{"formula": "amorphous ZnSnO3", "case": "one Ne atom", "xc": "transition-state theory on PBE0-D3(BJ) on r²SCAN+rVV10 geometries", "remark": "not checked against measurements; a learned potential made the glass; uncertain by an order of magnitude or more; a real film may be far more permeable; in some cells the energy may include a settling of the glass, or the gas only turns or shifts at the saddle", "log₁₀[P/(mol m⁻¹ s⁻¹ Pa⁻¹)] for the dilute gas at 25 °C, 3-cell median": -55.2, "log₁₀[P/(mol m⁻¹ s⁻¹ Pa⁻¹)] for the dilute gas at 200 °C, 3-cell median": -39.9, "log₁₀[P/(mol m⁻¹ s⁻¹ Pa⁻¹)] for the dilute gas at 400 °C, 3-cell median": -32.1}
{"formula": "GeS2 in the amorphous state", "case": "one CH4 molecule", "xc": "transition-state theory on rev-vdW-DF2 on r²SCAN+rVV10 geometries", "remark": "not checked against measurements; a learned potential made the glass; uncertain by an order of magnitude or more; a real film may be far more permeable; in some cells the top is approximate, as no saddle converged, or what the saddle joins is unconfirmed, or the barrier is only a lower bound for its path, or one of the path's saddles is unconfirmed, so the barrier may be too low", "log₁₀[P/(mol m⁻¹ s⁻¹ Pa⁻¹)] for the dilute gas at 25 °C, 5-cell median": -25.7, "log₁₀[P/(mol m⁻¹ s⁻¹ Pa⁻¹)] for the dilute gas at 200 °C, 5-cell median": -21.5, "log₁₀[P/(mol m⁻¹ s⁻¹ Pa⁻¹)] for the dilute gas at 400 °C, 5-cell median": -19.2}
{"formula": "ZrSiO4 in the amorphous state", "case": "one H2O molecule", "xc": "transition-state theory on PBE0-D3(BJ) on r²SCAN+rVV10 geometries", "remark": "not checked against measurements; a learned potential made the glass; for the intact gas, which may also react with the glass; uncertain by an order of magnitude or more; a real film may be far more permeable; in some cells one of the path's saddles is unconfirmed, so the barrier may be too low, or a lower path may be missing", "log₁₀[P/(mol m⁻¹ s⁻¹ Pa⁻¹)] for the dilute gas at 200 °C, 5-cell median": -23.8, "log₁₀[P/(mol m⁻¹ s⁻¹ Pa⁻¹)] for the dilute gas at 400 °C, 5-cell median": -21.5, "log₁₀[P/(mol m⁻¹ s⁻¹ Pa⁻¹)] for the dilute gas at 900 °C, 5-cell median": -18.9}
{"formula": "Y2O3 in the amorphous state", "case": "one H2 molecule, at one cell's bottleneck, in a ring of 5 Y and 5 O atoms, centred 1.3 Å from the nearest atom of the undisturbed glass, closest contact H to O 1.81 Å", "xc": "transition-state theory on r²SCAN+rVV10", "remark": "not checked against measurements; a learned potential made the glass; bonds of the glass change; for the intact gas, which may also react with the glass; uncertain by an order of magnitude or more; a real film may be far more permeable", "cell-specific log10 permeability (mol/(m s Pa), dilute gas, T = 25 °C)": -42.0, "cell-specific log10 permeability (mol/(m s Pa), dilute gas, T = 200 °C)": -31.5, "cell-specific log10 permeability (mol/(m s Pa), dilute gas, T = 400 °C)": -26.3}
{"formula": "borosilicate glass with four B to 15 Si (modelled as Si30B8O72)", "case": "one H2O molecule", "xc": "transition-state theory on rev-vdW-DF2 on r²SCAN+rVV10 geometries", "remark": "not checked against measurements; the glass is a bond-switching model; may hold only below about 10^5 Pa; uncertain by an order of magnitude or more; a real film may be far more permeable; in some cells what the saddle joins is unconfirmed, or the barrier is only a lower bound for its path, or a lower path may be missing", "log₁₀[P/(mol m⁻¹ s⁻¹ Pa⁻¹)] for the dilute gas at 25 °C, 5-cell median": -21.7}
{"formula": "Si52N56H16 supercell representing Si-rich amorphous SiN:H with 13 at% H", "case": "one NH3 molecule, at the bottleneck in one periodic cell, closest contact 1.31 Å between H of the gas and H of the glass, opening centred 1.57 Å from the nearest atom of the undisturbed structure", "xc": "transition-state theory on r²SCAN+rVV10", "remark": "not checked against measurements; the glass is a bond-switching model; bonds of the glass change; may hold only below about 10^5 Pa; for the intact gas, which may also react with the glass; the gas only turns or shifts at the saddle; a lower path may be missing; uncertain by an order of magnitude or more; a real film may be far more permeable", "cell-specific log10 permeability (mol/(m s Pa), dilute gas, T = 25 °C)": -72.6}
{"formula": "amorphous Ta3N5", "case": "one He atom, at one cell's bottleneck, in a ring of 5 Ta and 5 N atoms, centred 1.91 Å from the nearest atom of the undisturbed glass, closest contact He to Ta 2.10 Å", "xc": "transition-state theory on r²SCAN+rVV10", "remark": "not checked against measurements; a learned potential made the glass; bonds of the glass change; uncertain by an order of magnitude or more; a real film may be far more permeable", "cell-specific log10 permeability (mol/(m s Pa), dilute gas, T = 25 °C)": -41.1, "cell-specific log10 permeability (mol/(m s Pa), dilute gas, T = 200 °C)": -30.9, "cell-specific log10 permeability (mol/(m s Pa), dilute gas, T = 400 °C)": -25.7}
{"formula": "SnO2 in the amorphous state", "case": "one triplet O2 molecule", "xc": "transition-state theory on r²SCAN+rVV10", "remark": "not checked against measurements; a learned potential made the glass; the search can miss sites where the gas takes an electron or reacts; uncertain by an order of magnitude or more; a real film may be far more permeable; in some cells the gas is partly an ion, which semilocal DFT favours, or some of the gas's spin passes to the glass, or a lower path may be missing, or what the saddle joins is unconfirmed, or the barrier is only a lower bound for its path, or the top is approximate, as no saddle converged, or one of the path's saddles is unconfirmed, so the barrier may be too low", "log₁₀[P/(mol m⁻¹ s⁻¹ Pa⁻¹)] for the dilute gas at 25 °C, 5-cell median": -78.9, "log₁₀[P/(mol m⁻¹ s⁻¹ Pa⁻¹)] for the dilute gas at 200 °C, 5-cell median": -55.7, "log₁₀[P/(mol m⁻¹ s⁻¹ Pa⁻¹)] for the dilute gas at 400 °C, 5-cell median": -43.9}